{"compound": "wurtzite AlN", "system": "Os_Al, charge -1, spin 1, about C3v symmetry, nucleus: N with 4 Al at 1.88 to 1.90 Å, 3.61 Å from the atom with the most spin, mean of 3 alike", "method": "r2SCAN on HSE06 geometries", "remark": "in a test radical the isotropic part was over 25% off the all-electron value", "¹⁴N Fermi contact hyperfine constant [MHz]": 1.43, "nitrogen-14 anisotropic hyperfine parameter (A∥ − a)/2 [MHz]": 0.27}
{"compound": "cubic Co-Al compound CoAl", "space_group": "Pm-3m, cubic", "system": "decohesion between adjacent (211) planes, cut between atomic planes 1.15 Å apart, with Co and Al outermost on both sides", "method": "r²SCAN", "broken-bond density [per nm²]": 82.2, "elastic stiffness C′_33 (x′_3 along the plane normal) [GPa]": 402}
{"compound": "zinc-blende AlAs", "system": "O_As–V_Al complex, charge 0, C3v symmetry, local vibrational mode: the 2nd highest of 5", "method": "HSE06 at r2SCAN's lattice", "remark": "the ground state's spin is unsure; may lie within the host's longitudinal optical band", "harmonic wavenumber for a supercell of 64 lattice sites with single-k-point sampling [cm-1]": 418}
{"compound": "a-InZnO (In:Zn = 1:1)", "system": "In atom (neighbours O at 2.10, 2.14, 2.20, 2.23, 2.26 and 2.39 Å; nearest metal Zn at 2.89 Å; 5.44 Å from the defect) at an O vacancy holding one H (charge 0; as H on metal; the missing O was bonded to 1 In and 2 Zn; nearest metals Zn at 1.8 Å, Zn at 1.9 Å, In at 2.7 Å, Zn at 3.2 Å and Zn at 3.7 Å)", "method": "HSE06 on r2SCAN geometries", "remark": "a learned potential made the glass; this form is never the stable one in HSE06", "s-projected atomic spin population (PAW sphere) [electrons]": 0.002, "p-electron spin moment of the atom within its PAW sphere [electrons]": 0.000, "d contribution to the atomic spin moment inside the PAW sphere [electrons]": 0.000}
{"compound": "free-standing (100) slab of polar orthorhombic (Pca21) ZrO2 with 6 cation layers", "system": "polar axis c, bare", "method": "HSE06 on r2SCAN+rVV10 geometries", "remark": "not checked against measurements; it may have no barrier to the lower form; only metastable", "γ_surf (mean of both faces) [J m⁻²]": 1.37, "energy measured from that of the bulk P21/c monoclinic structure [meV per cation]": 430.4, "abs(E_vac(top face) − E_vac(bottom face)) [eV]": 0.00}
{"compound": "W-substituted R3m InGaZnO4 (Ga-site fraction 4%, dopant density 4.9×10²⁰ cm⁻³)", "system": "crystal with Ga and Zn in separate layers, periodic array of neutral dopants, at the undoped r2SCAN lattice, site symmetry 3m, no spin-orbit coupling", "method": "LAK on r2SCAN geometries", "remark": "not checked against measurements; another form is close in energy, and other methods may prefer it", "total moment μ_tot per dopant [Bohr magnetons]": 2.02, "spin magnetic moment at the W site [Bohr magnetons]": 1.55, "magnetic moment on the atoms neighboring W [Bohr magnetons]": 0.16}
{"compound": "a-GaZnO (Ga:Zn = 2:1)", "system": "Zn atom (bonded to 4 O; 3.30 Å from the defect) at an O vacancy holding two H (charge 0; as two H on metals; the missing O was bonded to 2 Ga and 1 Zn; nearest metals Ga at 2.0 Å, Zn at 2.0 Å, Ga at 2.3 Å, Ga at 3.2 Å and Ga at 3.2 Å)", "method": "r²SCAN", "remark": "not checked against measurements; a learned potential made the glass; with the core hole its sign may differ", "Zn 1s binding energy shift in the initial-state approximation, relative to the Zn mean in the pristine film [eV]": 0.05, "Zn 1s binding energy shift in the initial-state approximation, relative to the same atom without the defect [eV]": 0.01}
{"compound": "SiC", "space_group": "F-43m", "system": "in uniaxial strain normal to (110), lateral lattice held", "method": "r²SCAN", "ρv² of the slowest elastic wave at 21% elongation [GPa]": 28.7}
{"compound": "the reactant complex of the gas-phase reaction Mo(MeCp)(CO)(NO) + Si(OH)(CH3)(OSiH3)2 → MoH(OSi(CH3)(OSiH3)2)(MeCp)(CO)(NO)", "system": "singlet; second reactant: a molecular model of a silanol beside a methyl; surface modeled: a low-k organosilicate", "method": "ωB97X-D3(BJ)", "S_rel (298 K, 1 bar, separated reactants as zero) [J/(mol K)]": -225.0, "length of the additional Mo-Si bond between the two reactants [Å]": 2.49, "Mo–Si Mayer BO (additional inter-reactant bond)": 0.76, "length of the additional Mo-H bond between the two reactants [Å]": 1.72, "Mo–H Mayer BO (additional inter-reactant bond)": 0.61, "overall charge on the first reactant's atoms by Hirshfeld (stockholder) partitioning [e]": 0.19}
{"compound": "a-InGaO (In:Ga = 2:1)", "system": "O atom (bonded to 4 In; 3.40 Å from the defect) at an O vacancy holding one H (charge +1; as H on metal; the missing O was bonded to 4 In; nearest metals In at 2.0 Å, In at 2.3 Å, In at 2.4 Å, In at 2.5 Å and In at 3.3 Å)", "method": "LAK on r2SCAN geometries", "remark": "such values missed their lab check; a learned potential made the glass; includes a lasting rearrangement of the glass", "C_Q (e²qQ/h) of ¹⁷O [MHz]": 1.61}
{"compound": "amorphous SiO2 surface with 4.1 OH groups per nm²", "system": "loss peak (mostly the O-H stretch of hydrogen-bonded OH bonded to Si) in the infrared difference spectrum (after less before, reacting groups only, field normal to the surface, 20 cm-1 line width) of the step O-H* + SiMe3(OEt) → O-SiMe2(OEt)* + CH4, 1.5 nm² cell", "method": "r2SCAN+rVV10", "remark": "such values missed their lab check in r2SCAN+rVV10; one small patch, and a learned potential made the glass; the product may have lower forms", "harmonic vibrational frequency [cm-1]": 3604}
{"compound": "gaseous SnMe(NMe2)", "system": "name: (dimethylamido)(methyl)tin", "method": "binary-encounter-Bethe (BEB) theory on Hartree-Fock orbitals with an ωB97M-V threshold", "remark": "this method missed its lab check", "maximum total electron-impact ionization cross section [Å²]": 15.2}
{"compound": "diamond cubic Si", "system": "Sn_Si–Te_Si complex, net spin 0 μB at charge +2 and 1 μB at charge +1", "method": "HSE06", "remark": "such barriers missed their lab check, and real ones can be far lower", "hole capture barrier Eb (classical, CCD, initial charge state q = +1) [eV]": 2.44}
{"compound": "bond-cleaving attack of water, assisted by NH3, on the Si–O bond of the SiON cluster model Si(NH2)2(OH)-OSiH3 in the aqueous phase", "system": "3 further explicit waters, etchant at 1 mol/L, associative path", "method": "PBE0-D3(BJ)/SMD//B3LYP-D4", "remark": "this method missed its lab check; the change with temperature is unreliable; probably overstates the barrier, as another protonated group would leave first", "base-10 logarithm of the per-bond Eyring rate in s⁻¹ at 80 °C and an etchant concentration of 1 mol L⁻¹": 1.3}
{"compound": "bare W(110) surface", "system": "ordered monolayer of the phosphonic acid C6H2F5O3P (R-PO(OH)2 → RPO3H* + ½ H2, R = pentafluorophenyl)", "method": "optB88-vdW on rev-vdW-DF2 geometries", "remark": "this kind of calculation missed its lab check", "most stable coverage by energy per molecule (among 2.83, 3.54 and 4.04) [molecules/nm²]": 4.04}
{"compound": "hexagonal NbN (niobium nitride)", "space_group": "P-6m2, hexagonal", "system": "Ir dissolved, rich limits set by the pure elements or spontaneous vacancies, ignoring other compounds", "method": "RPBE on r2SCAN geometries", "remark": "not checked against measurements", "equilibrium Ea for interstitial diffusion from the ground-state site, Nb-rich [eV]": 8.10, "equilibrium Ea for interstitial diffusion from the ground-state site, N-rich [eV]": 10.01}
{"compound": "a-InZnO (In:Zn = 1:5)", "system": "O atom (bonded to 1 In and 4 Zn; 4.00 Å from the defect) at interstitial H (charge -1; as H on metal; nearest metals In at 1.8 Å, Zn at 1.8 Å, Zn at 2.8 Å, Zn at 2.9 Å and Zn at 3.0 Å)", "method": "HSE06 on r2SCAN geometries", "remark": "such values missed their lab check; a learned potential made the glass; usually not the lowest form at this charge; the sign means little, as η is near 1", "C_Q (e²qQ/h) of ¹⁷O [MHz]": 1.52}
{"compound": "hexagonal TaN (tantalum nitride)", "space_group": "P-6m2, hexagonal", "system": "vacancy-mediated migration of Ir, on N's site, paired with a vacancy of N", "method": "PBEsol on r2SCAN geometries", "remark": "not checked against measurements; activation energies built on it missed their lab check", "Em in the (001) plane [eV]": 3.71, "upper limit on the migration energy for diffusion in all three dimensions [eV]": 4.37, "highest saddle-point energy for solute jumps, relative to the most stable solute–vacancy pair [eV]": 3.71}
{"compound": "β-Ga2O3", "space_group": "C2/m", "system": "Mo on Ga's site, on the Ga site with 6 O neighbours at a mean 2.00 Å, net spin 0 μB at charge +3 and 1 μB at charge +2, in a metastable form at charge +3", "method": "r²SCAN", "remark": "such energies were too low in their lab check", "vertical emission energy for radiative capture of an electron by the defect in charge state +3 [eV]": 1.52}
{"compound": "a-InZnO (In:Zn = 2:1)", "system": "Zn atom (neighbours O at 1.94, 1.97, 1.98 and 2.05 Å; nearest metal Zn at 2.49 Å; 3.64 Å from the defect) at interstitial H (charge +1; as a hydroxyl; nearest metals In at 2.6 Å, In at 2.7 Å, In at 2.7 Å, Zn at 2.8 Å and In at 2.9 Å)", "method": "LAK ΔSCF on r2SCAN geometries", "remark": "not checked against measurements; a learned potential made the glass; includes a lasting rearrangement of the glass; without the cell's charged background, about 0.2 eV higher per unit of positive charge", "ΔEB(Zn 2p) with respect to the pristine-film Zn average [eV]": 0.47}
{"compound": "near-interface Si vacancy, HfO2/SiO2 on (110) Si", "system": "2.7 Å into the Si from interface 4, the lower (110) face of Si against SiO2, at a site bonded to 4 Si", "method": "HSE06", "remark": "one site in one model; this method missed its lab check", "-1/-2 trap level above the silicon valence band edge [eV]": 1.09, "trap level depth Ec − Et for the -1/-2 transition, relative to Ec of silicon [eV]": 0.03, "Et − Ev (-1/-2), a-HfO2 [eV]": 3.67, "(-1/-2) charge transition level below the CBM of amorphous HfO2 [eV]": 1.88, "Et − Ev (-1/-2), a-SiO2 [eV]": 4.68, "(-1/-2) charge transition level below the CBM of amorphous SiO2 [eV]": 2.79}
{"compound": "N_O defect near the interface between amorphous Al2O3 and the amorphous In3GaZn2O8 beneath it", "system": "6.9 Å into the amorphous In3GaZn2O8 from interface 1, at a site bonded to 1 Ga + 1 In + 2 Zn", "method": "r²SCAN", "remark": "one site in one model; the glass itself may hold the carrier; includes a wider rearrangement of the stack; not converged with the cell's size; the same calculation in HSE06 missed its lab check", "Et − Ev (+5/+3), a-In3GaZn2O8 [eV]": 0.63, "Et − Ev (+3/-1), a-In3GaZn2O8 [eV]": 0.80}
{"compound": "w-Zn0.67Mg0.33O with 4.17% Ti and 4.17% compensating vacancies on the cation sublattice", "system": "stress-free, one quasi-random Zn28Mg16Ti2O48 cell, uniform polarization reversal through the layered hexagonal structure", "method": "r2SCAN+rVV10", "transition-state volume per cation [Å3]": 22.60, "axial ratio c/a of the saddle-point configuration": 1.362, "calculated electronic band gap (at the transition state) [eV]": 2.35}
{"compound": "low-density a-InGaZnO4 model with ρ = 4.75 g·cm⁻³", "system": "In atom (bonded to 5 O; 3.82 Å from the defect) at an O vacancy holding two H (charge 0; as two H on metals; the missing O was bonded to 1 In and 3 Zn; nearest metals Zn at 1.8 Å, In at 1.9 Å, Zn at 2.0 Å, Zn at 3.2 Å and Zn at 3.2 Å)", "method": "HSE06 on r2SCAN geometries", "remark": "such values missed their lab check, which had only other elements; a learned potential made the glass; includes a lasting rearrangement of the glass; the sign means little, as η is near 1", "quadrupole coupling constant C_Q of ¹¹⁵In [MHz]": 74}
{"compound": "cubic BN", "space_group": "F-43m, cubic", "system": "Co_B, neutral, 2 unpaired electrons, 1e20 defects/cm³", "method": "PBEsol (partly with r2SCAN force constants) + T-matrix and Boltzmann transport", "remark": "the same calculation in r2SCAN missed its lab check; leaves out scattering by the defect's spin or reorientation; rough, as its electronic state depends on the k-points; the force constants are rough; sensitive to a small gap between the defect's levels", "kL (T = 300 K, boundary scattering length 20 nm) [W/m·K]": 55.7, "kL (T = 300 K, boundary scattering length 100 nm) [W/m·K]": 127, "kL (T = 300 K, boundary scattering length 1000 nm) [W/m·K]": 203}
{"compound": "cubic Pt-Al compound PtAl", "space_group": "P213, cubic", "system": "free-standing (100) nanofilm (thickness 1.22 nm), 10 atomic layers, both faces Al/Pt-terminated and cut 0.92 Å above the next Al/Pt layer, with 4.2 H atoms/nm² adsorbed in an ordered layer on the top face, 300 K, current along the less conductive in-plane <100> axis", "method": "PBEsol + non-self-consistent spin-orbit coupling on rescaled r2SCAN geometries", "remark": "not checked against measurements", "width-normalized ballistic conductance [G₀/nm]": 4.07, "ballistic electrical conductance divided by cross-section area [×10¹⁵ S/m²]": 0.259, "ratio of ballistic conductance per cross-sectional area to that of the bulk": 1.31, "σ/σ_bulk (same constant τ)": 1.13, "G_bal/G_bal,clean along the same crystal direction": 0.874}
{"compound": "single Mo adatom at a close-packed step of Nb(110)", "method": "PBEsol", "remark": "the same calculation in r2SCAN+rVV10 missed its lab check on barriers; the adatom is metastable, as it's lower once it enters or rearranges the surface", "hop barrier on the terrace at the top of the step [eV]": 0.367, "step-edge diffusion barrier (hopping along the step's foot) [eV]": 0.396, "hopping barrier for interlayer transport down the step, measured from the upper-edge site [eV]": 1.640, "Ehrlich–Schwoebel barrier for hopping (step-descent saddle energy minus terrace saddle energy) [eV]": 1.030, "step-edge exchange barrier for downward transport, referenced to the adatom at the upper edge [eV]": 0.176, "Ehrlich–Schwoebel barrier for exchange (step-descent saddle energy minus terrace saddle energy) [eV]": -0.434}
{"compound": "amorphous In-Ga-Zn-O (In:Ga:Zn = 1:1:4)", "system": "O atom (of a hydroxyl; neighbours Zn at 1.97 Å (which has 5 O), Zn at 2.07 Å (5 O), Zn at 2.09 Å (5 O); H at 0.970 Å; 0.97 Å from the defect) at interstitial H (charge +1; as a hydroxyl; nearest metals Zn at 2.4 Å, Zn at 2.4 Å, Zn at 2.5 Å, Zn at 2.7 Å and In at 2.7 Å)", "method": "r2SCAN with a full core hole", "remark": "such values missed their lab check; a learned potential made the glass", "change in oxygen K-edge X-ray absorption onset energy from that of the same atom without the defect [eV]": 1.75, "E_centroid(with defect) − E_centroid(without defect) for the same atom's O K-edge absorption [eV]": 0.70}
{"compound": "gas-phase abstraction Cu(P(CH3)3)(acac) + H → Cu(P(CH2)(CH3)2)(acac) + H2", "system": "acac: acetylacetonate", "method": "PW6B95-D3(BJ)//ωB97X-D3(BJ)", "remark": "the same calculation in ωB97M-V missed its lab check on transition metals' reaction enthalpies", "reaction enthalpy ΔHr (298 K) [kJ/mol]": -27.8}
{"compound": "dissociation of adsorbed SiH2I2 into adsorbed SiH2I and I on the Si-terminated C54-TiSi2(111) surface precovered with 3.7 N(CH3)2/nm²", "system": "1.36 nm² cell", "method": "harmonic transition-state theory on RPBE//rev-vdW-DF2", "remark": "the layer rearranges into a higher form than its reference, and a lower one may exist", "log10 of the reverse rate coefficient in s⁻¹ per surface site at 300 °C, for unit coverages of the reacting species": 4.7}
{"compound": "Y-doped wurtzite AlN with Y on 8.33% of cation sites", "system": "(0001) film at -2% biaxial strain, one quasi-random Al44Y4N48 cell, uniform polarization reversal through the layered hexagonal structure", "method": "PBEsol", "remark": "the same calculation in r2SCAN+rVV10 missed its lab check; real films switch at far lower fields", "ideal coercive field from the steepest point of the switching energy profile, forward [MV/cm]": 41.6, "Ec (intrinsic, max. path slope, backward) [MV/cm]": 41.6}
{"compound": "baddeleyite-type HfO2", "system": "Si_Hf–W_Hf complex, net spin 1 μB at charge -1 and 2 μB at charge -2, in a metastable form at charge -1", "method": "HISS", "remark": "may be a broken-symmetry spin state; this method missed its lab check", "double acceptor level (-1/-2) above Ev [eV]": 5.40, "double acceptor level (-1/-2) below Ec [eV]": 1.18}